Calculated properties

the reaction HCOOH* → COOH* + H* on Ru(0001) precovered with 1.3 dmbd per nm², 1.59 nm² cell, dmbd: 2,3-dimethylbutadiene by harmonic transition-state theory on optB88-vdW//rev-vdW-DF2 (remark: the same calculation in rev-vdW-DF2 missed its lab check on clean surfaces' barriers; any barrier to entering the layer is left out) => log10 of the probability of reaction per impinging gas molecule at 300 °C, provided the layer does not block it -0.1
ordered Hf$_{0.5}$Zr$_{0.5}$O$_{2}$ (Pc), La$_\text{Zr}$ defect, M$_{tot}$ = 3 μ_B at q = +2, M$_{tot}$ = 2 μ_B at q = +1 by DD-r2SCAN (remark: the same atoms are lower as another defect; the spin is unsure; from an extrapolated curve; such values missed their lab check) => relaxation energy in charge state +2, from the equilibrium geometry of charge state +1 1.19 eV, Huang–Rhys factor on the q = +2 potential energy surface, starting from the q = +1 structure 38
non-crystalline In–Ga–Zn oxide with [In]:[Ga]:[Zn] = 2:1:1, O atom (bonded to 2 In and 1 Ga; 3.04 Å from the defect) at an O vacancy holding one H (charge -1; as H on metal; the missing O was bonded to 1 In, 2 Ga and 1 Zn; nearest metals Ga at 1.6 Å, Ga at 1.6 Å, Zn at 2.1 Å, In at 2.1 Å and In at 3.7 Å) by LAK on r2SCAN geometries (remark: such values missed their lab check; a learned potential made the glass; it may ionize in a larger cell; metals trap two of the electrons, and in HSE06 such forms are almost never as stable as charge +1) => ¹⁷O quadrupole coupling constant (C_Q) 3.78 MHz
vacant O site with 2 of the surrounding O atoms replaced by 2 N near the SiO$_{2}$/InGaZnO$_{4}$ interface (both amorphous, model 2), 1.3 Å from interface 2 on the amorphous InGaZnO$_{4}$ side by DFT-HSE06 (remark: one site in one model; the defect moves or rebonds away from this site; this method missed its lab check) => isotropic hyperfine coupling constant A$_{iso}$ of the 14N nucleus with the most spin density, charge state +5 24.0 MHz
cubic BAs, Cd$_\text{B}$ defect by DFT-HSE06 (remark: not converged with the cell's size; not checked against measurements) => (0/-) acceptor level above the valence band 0.50 eV, (0/-) acceptor level below the conduction band 1.33 eV
amorphous In-Ga-Zn oxide (In:Ga:Zn = 2:1:2), O atom (bonded to 2 In and 1 Zn; to 2 In, 1 Ga and 1 Zn without the defect; 3.10 Å from the defect) at interstitial H (charge +1; as a hydroxyl; nearest metals Zn at 2.5 Å, In at 2.7 Å, Zn at 2.7 Å, In at 2.8 Å and In at 3.5 Å) by HSE06 on r2SCAN geometries (remark: such values missed their lab check; a learned potential made the glass; includes a lasting rearrangement of the glass; the sign means little, as η is near 1) => ¹⁷O quadrupole coupling constant (C_Q) -3.70 MHz
initially bare Rh(100), after adsorbing 7.0 Br per nm², 1.15 nm² cell by r2SCAN+rVV10 (remark: from a provisional projection; its electronic state is in doubt; r2SCAN+rVV10's magnetism here may be an artefact) => average ICOHP of the Br-Rh bonds for added Br coordinated to 4 Rh -1.38 eV, ICOBI-derived mean bond order of Br–Rh bonds formed by added Br having 4 Rh in the first coordination shell 0.20
decomposition of Al(CH$_{3}$)$_{2}$Cl* to Al(CH$_{3}$)Cl* + CH$_{3}$* on CO-covered Al/Ni-terminated NiAl(110) at 8.5 CO/nm², 0.94 nm² surface supercell by r2SCAN+rVV10//rev-vdW-DF2 (remark: the same calculation in rev-vdW-DF2 missed its lab check on clean surfaces' barriers; the barrier may be too high, as the path starts above the reactants' lowest state; it binds differently on the clean surface) => ΔΔE_TS (covered − clean, each vs. gas phase) 1.14 eV
bare IrO2(110), etch step *OH + *OH → *O + H2O(g) (H2O forming from OH and a neighbouring OH; once the site has reacted with 2 HF), 1.20 nm² cell by r2SCAN+rVV10 => r(O-H) at the TS, bond formed 1.32 Å, interatomic O-H distance in the activated complex (bond cleaved by the reaction) 1.20 Å, O–Ir distance at the saddle point, shorter of two bonds broken by the reaction 2.07 Å, O-Ir distance at the transition state, a bond that the reaction breaks, longer of two 3.17 Å, lower-bound estimate of the imaginary harmonic frequency at the transition state 1421 cm^-1
stibnite Sb2S3 (Pnma), Br on S's site, on the 4c site with 3 Sb neighbours at a mean 2.75 Å by r2SCAN+rVV10 => shortest Br–Sb bond length, q = +1 2.89 Å, off-center distance of the Br dopant, charge state +1 0.08 Å, shortest Br–Sb bond length, q = -1 2.70 Å, off-center distance of the Br dopant, charge state -1 0.10 Å
Al8SbAs7 (F-43m), Co on Al's site, an ordered alloy, on the 16e site with 3 As + 1 Sb neighbours at a mean 2.49 Å, with the pure elements as reservoirs by DFT-HSE06 (remark: a hybrid suits this metal reservoir poorly; not checked against measurements) => defect formation energy with E$_{F}$ halfway between the VBM and CBM 1.14 eV, thermodynamically stable charge state at E$_{F}$ = E$_{VBM}$ + E$_{g}$/2 -1 e, defect formation energy ΔH$_{D}$,q (q = 0, E$_{F}$ = E$_{V}$) 1.48 eV, defect formation energy ΔH$_{D}$,q (q = -1, E$_{F}$ = E$_{V}$) 1.97 eV
monoclinic ZrO$_{2}$ (P2$_{1}$/c), (Cl$_\text{O}$–F$_\text{i}$) defect complex, charge +1, spin 1/2, on the O site with 3 Zr at a mean 2.09 Å, about C1 symmetry, nucleus: Cl with 1 O at 2.21 Å, 4 Zr at 2.47 to 2.92 Å and 1 F at 2.49 Å, part of the defect, 2.21 Å from the atom with the most spin by DD-PBE0 on HSE06 geometries (remark: this charge is never the stable one; the isotropic part lacks core polarization) => isotropic hyperfine parameter A$_{iso}$ of chlorine-35 85.8 MHz, ³⁵Cl dipolar hyperfine constant T (A∥ = a$_{iso}$ + 2T) 49.9 MHz
parallel bilayer of CdI2-type ZnBr2 on GaSe in AbbA BcA stacking, site letters run upward, cations lowercase and anions uppercase, layers constrained to equal in-plane lattice constants by DFT (LDA) (remark: not checked against measurements) => van der Waals gap (distance between facing atomic planes) 3.146 Å, electrostatic potential jump from the vacuum below to the vacuum above 77.8 mV, interlayer shear frequency ω$_{S}$ in the rigid-layer model 13.7 cm^-1, layer-breathing phonon frequency with the layers treated as rigid 26.9 cm^-1
amorphous Ga-Zn-O with Ga:Zn = 1:2, O atom (bonded to 1 Ga and 2 Zn at 1.81 to 1.90 Å) (the higher in coupling of 2 such), defect-free, melt-quenched sample 7 by HSE06 on r2SCAN geometries (remark: such values missed their lab check; a learned potential made the glass) => ¹⁷O quadrupole coupling constant (C_Q) 5.28 MHz
cleavage by aqueous HF of the Si–N bond of SiF$_{2}$-NH in cyclic SiF$_{2}$NH(SiH$_{2}$NH), a cluster model for silicon nitride, 3 added explicit waters, c(etchant) = 1 mol/L, along the associative path by ωB97M-V/C-PCM//B3LYP-D4 (remark: this method missed its lab check; in ωB97M-V/SMD it lies below a neighboring minimum, so is no barrier from that side) => TS2 free energy vs. free reactants (2 H transfers, 25 °C) 26.0 kJ/mol, relative Gibbs energy of TS3 (Si-N scission, 25 °C, separated reactants = 0) -74.6 kJ/mol
tetragonal P42/nmc HfO$_{2}$ with Y and W substituting 12.5% and 6.25% of the cations, respectively, σ = 0, single SQS configuration, Hf$_{26}$Y$_{4}$W$_{2}$O$_{64}$ by r2SCAN+rVV10 (remark: not checked against measurements; the tetragonal cell is distorted, and is tetragonal only on average) => smallest of the three pseudocubic lattice parameters 5.079 Å, second-longest pseudocubic lattice parameter 5.111 Å, largest pseudocubic lattice parameter 5.192 Å
zinc blende GaP, (Mg$_\text{Ga}$–Va$_\text{P}$) defect complex, charge +2, atom: P with 3 Ga at 2.32 to 2.36 Å and 1 Mg at 2.41 Å, 2.4 Å from the defect by HSE06 ΔSCF on r2SCAN geometries (remark: such values missed their lab check, which had only other elements; one k-point can split like atoms by about 0.3 eV) => ΔBE(P 2p) vs. defect-free bulk 0.01 eV
SiH$_{3}$SiH$_{2}$SiH$_{2}$ adsorbed on the CO-precovered Si-terminated CoSi$_{2}$(111) surface (3.6 CO/nm²), 1.12 nm² surface supercell by rev-vdW-DF2 (remark: this method missed its lab check on clean surfaces; a pose with a barely broken bond is lower; an adsorbed state may be short-lived) => ΔE$_{ads}$ relative to the clean surface (positive = weaker adsorption) 0.26 eV
polar orthorhombic (Pca2_1) ZrO$_{2}$, La on 6.25% of cation sites, Sc on 6.25% of cation sites, compensating O vacancies on 3.12% of O sites, cell and ions relaxed to zero stress, single Zr$_{28}$La$_{2}$Sc$_{2}$O$_{62}$ SQS cell, single-domain state, 1 along the long axis, 3 along P measured from the fluorite phase by DFT-HSE06 (remark: not checked against measurements; a more distorted form of the stress-free polar phase is lower) => stiffness coefficient C11 311 GPa, stiffness coefficient C22 358 GPa, stiffness coefficient C33 369 GPa, stiffness coefficient C23 124 GPa, stiffness coefficient C13 99 GPa, stiffness coefficient C12 123 GPa
zinc blende InP (F-43m), (S$_\text{P}$–Va$_\text{In}$) defect complex, charge 0, spin 1, about Cs symmetry, nucleus: In with 4 P at 2.54 to 2.57 Å, 2.56 Å from the atom with the most spin, mean of 2 alike by DFT-HSE06 (remark: the ground state is unsure) => atomic spin population (Voronoi partitioning) 0.003 electrons, integrated s spin density inside the atomic PAW sphere -0.004 electrons, p-orbital spin population in the atom's PAW sphere -0.006 electrons, N$_{d}$↑ − N$_{d}$↓ in the atom's PAW sphere 0.009 electrons
gas-phase dissociative electron attachment e⁻ + Ta(NEt)I3 → TaI3⁻ + NEt by CCSD(T)//ωB97X-D3(BJ) (remark: not checked against measurements; a large triples correction) => thermodynamic energy threshold E$_{thr}$ at 0 K 4.54 eV
Al7BN8 (#8), Bi substituting for Al, ordered-alloy cell, site 4b, N coordination number 4, mean interatomic distance to these N atoms 1.88 Å by DD-RSH-CAM => shortest Bi–N bond length, q = -1 2.15 Å, off-center distance of the Bi dopant, charge state -1 0.23 Å, shortest Bi–N bond length, q = -2 2.17 Å, off-center distance of the Bi dopant, charge state -2 0.29 Å
h-BN, (O$_\text{N}$–Si$_\text{B}$) defect complex, -2 charge state, lattice parameters fixed at experimental values by DFT-r2SCAN (remark: such values missed their lab check, which had only other elements) => B 1s binding energy shift relative to defect-free bulk in the initial-state approximation (single atom 3.3 Å from the defect centre) -1.27 eV
adsorbate-free Ni(111), Mo atom (in Cl4Mo; bonded to 4 Cl, and to 3 Ni of the surface) of the adsorbed product of the step MoCl5 → MoCl4* + Cl*, surface coverage 1.20 nm⁻² by r2SCAN ΔSCF on r2SCAN+rVV10 geometries (remark: its lab check passed, but had no case like this; its calibration, in a metal, may not carry over; the product may have lower forms; about the mean of a spin-split line; less sure for a transition metal in a compound) => Mo 3d5/2 binding energy (referenced to the Fermi level, calibrated to one measured line) 228.00 eV
Si-Si oxidation in the SiH(SiH$_{3}$)$_{2}$-SiH$_{3}$ silicon cluster model by H$_{2}$O$_{2}$(aq), no additional explicit waters, 1 M etchant, concerted oxidation by ωB97M-V/SMD//B3LYP-D4 (remark: this method missed its lab check) => electronic energy of the pre-reaction complex with respect to the separated reactants -13.9 kJ/mol, electronic energy of the transition state relative to the separated reactants (2 Si-O bonds form, Si-Si breaks and O-O breaks) 112.0 kJ/mol, electronic energy of the post-reactive complex measured from the reactants at infinite separation -503.7 kJ/mol
ordered In$_{0.25}$Al$_{0.75}$As (P-43m), Cu$_\text{Al}$ defect, ordered alloy by DFT-r2SCAN (remark: the spin is unsure) => unpaired-spin count for q = -1 1, unpaired-spin count for q = -2 0.0
the product complex of the gas-phase ligand exchange Ta(CH3)3Br2 + Al(CH3)3 → Ta(CH3)4Br + Al(CH3)2Br, singlet by PBE0-D3(BJ)//ωB97X-D3(BJ) (remark: not checked against measurements) => 298 K enthalpy referenced to the isolated reactants -63.2 kJ/mol
O vacancy with added H near the interface of orthorhombic Hf$_{0.5}$Zr$_{0.5}$O$_{2}$(100) on amorphous SiO$_{2}$, 3.0 Å deep in the o-phase Hf$_{0.5}$Zr$_{0.5}$O$_{2}$, relative to interface 1 by DFT-HSE06 (remark: one site in one model; includes a wider rearrangement of the stack; not checked against measurements) => binding energy E$_{b}$ referenced to an isolated H atom, positive for a bound state, with the defect charge unchanged at -1 2.82 eV, binding energy (positive if bound) relative to a free H atom (Fermi level at the CBM of orthorhombic Hf0.5Zr0.5O2) 2.42 eV
pristine Ge(100) in the p(2×2) buckled-dimer reconstruction after an uptake of 6.3 Cl atoms nm⁻², recoil ejection of Cl from the surface, PKA: outermost Cl with 1 Cl–Ge bond to the surface, direction: outward normal, cell: 1.28 nm², temperature: 0 K by r2SCAN molecular dynamics (remark: not checked against measurements) => estimated final outward KE of ejected Cl following a recoil of 4.026 eV 0.08 eV, estimated final outward KE of ejected Cl following a recoil of 5.227 eV 1.46 eV
gas-phase dissociative electron attachment e⁻ + CoCp(thf) → CoCp⁻ + THF, thf: tetrahydrofuran by r2SCAN-D4//ωB97X-D3(BJ) (remark: not checked against measurements; a structure keeps a stray imaginary mode) => thermodynamic energy threshold E$_{thr}$ at 0 K 0.22 eV
ZrSiO$_{4}$ (I4$_{1}$/amd), (N$_\text{O}$–P$_\text{Si}$) defect complex, charge +1, Cs symmetry, local vibrational mode: the only one by DFT-r2SCAN (remark: may lie within the host's longitudinal optical band) => kinetic energy distribution (KED) fraction for the P atom in the defect 0.28, proportion of the vibrational mode's kinetic energy carried by an O neighbour 1.54 Å away from the P of the defect (greatest share of 3 such neighbours) 0.19, KE(O)/KE(mode) for O at 1.54 Å from defect P (2nd highest ratio of 3 such atoms) 0.11, mode kinetic energy fraction on O at 1.54 Å from the defect P atom (3rd highest value among 3 such neighbors) 0.11, kinetic energy distribution (KED) fraction for the N atom in the defect 0.04, vibration angle of the defect's P atom with respect to the c-axis 15 deg
La/V co-doped orthorhombic Pbcn HfO$_{2}$ with 6.25% La and 6.25% V on the cation sites, σ = 0, single SQS configuration, Hf$_{28}$La$_{2}$V$_{2}$O$_{64}$ by HSE06 on r2SCAN+rVV10 geometries (remark: not checked against measurements) => top of the occupied states relative to that of the polar Pca2_1 phase, anion-aligned -0.24 eV, conduction-band offset relative to the polar Pca21 phase (anion-aligned) 0.22 eV